compound; symmetry; case; method; result
SnAl2SrSi; I4mm; -; LDA; volume 22.2 Å³ per atom
CuBaBSe3; C2/m; at 6 GPa; MACE-MPA-0 (machine-learned potential); lowest optical phonon at the zone centre (negative if imaginary) -35.41 cm⁻¹
Ga7As6N; I-4m2; -; PET-MAD-S 1.6+D3(BJ) (machine-learned potential); "shear modulus (Hill average) 46.35 GPa; Young's modulus (Hill average) 115.7 GPa; elastic constant C11 146.2 GPa; elastic constant C12 30.24 GPa; elastic constant C13 55.23 GPa; elastic constant C33 115.9 GPa"
AlCuRh2; Fm-3m; -; HSEsol; volume 12.6 Å³ per atom
xenotime YPO4; I4_1/amd; -; r²SCAN; "shear modulus (Hill average) 67.09 GPa; Young's modulus (Hill average) 175.2 GPa; elastic constant C11 279.8 GPa; elastic constant C12 30.65 GPa; elastic constant C13 99.75 GPa; elastic constant C33 376.0 GPa"
Al3WHf2; R-3m; uniaxial strain ∥ [0001]: +1.5%; r²SCAN; "density of states within about 0.2 eV of the Fermi level 0.578 states/eV per atom; energy relative to the unstrained cell 2.848 meV/atom; uniaxial stress, positive in tension 3.515 GPa"
InAgTi5Zr; Pmm2; -; r²SCAN; volume 18.1 Å³ per atom
NbNi3; Pmmn; -0.8% biaxial strain in the (010) plane; r²SCAN; lowest optical phonon at the zone centre (negative if imaginary) 146.6 cm⁻¹